DFT results

bare InP(001)(2×4) mixed-dimer surface, reaction Ga(C2H5)3(g) → Ga(C2H5)2* + C2H5* (dissociative adsorption; Ga(C2H5)2 goes to the P atom and C2H5 to the In atom) at the two atoms of one dimer (bare In and bare P), cell cross-section 2.77 nm² parallel to the surface by ωB97M-V//r²SCAN+rVV10 (remark: not checked against measurements) -> ΔE_ads before reaction (negative if bound) -1.12 eV, overall reaction energy, from the separated reactants to the product -1.42 eV
α-quartz SiO2(10-10) with 7.6 vicinal silanols per nm², etch step (*O)3Si(OH) + HF(g) → (*O)3SiF + H2O(g) (HF replacing OH), computational cell spanning 1.31 nm² in the surface plane by HSE06-D3(BJ)//r²SCAN+rVV10 with a ωB97M-V cluster correction (remark: not checked against measurements) -> energy of adsorption before reaction (negative = favourable) -0.61 eV, ΔE (separated reactants → separated products) 0.05 eV, final-state energy relative to the separated reactants (products still adsorbed) -0.73 eV, desorption energy of the gas-phase product 0.77 eV
Ge(100)-(2×1) with each dimer carrying OH on one atom and H on the other, OH always on the same side of the row, reaction O-H* + SiMe3(NMe2) → O-SiMe3* + HNMe2 (first ligand exchange), cell cross-section 1.28 nm² parallel to the surface by rev-vdW-DF2//r²SCAN+rVV10 (remark: not checked against measurements) -> ΔE_ads before reaction (negative if bound) -0.82 eV, ΔE_rxn from the separated reactants to the separated products -0.86 eV, reaction energy excluding product desorption (separated reactants to adsorbed products) -1.16 eV, E_des of the gaseous product 0.30 eV
clean (1̄11) facet of monoclinic ZrO₂, reaction Hf(NMe2)4 → Hf(NMe2)3* + NMe2* (dissociative adsorption), cell cross-section 1.33 nm² parallel to the surface by r²SCAN+rVV10 (remark: not checked against measurements) -> ΔE_ads before reaction (negative if bound) -3.73 eV, overall reaction energy, from the separated reactants to the product -3.23 eV, ΔE_rxn from the separated reactants to the product, at the most favourable site found -4.01 eV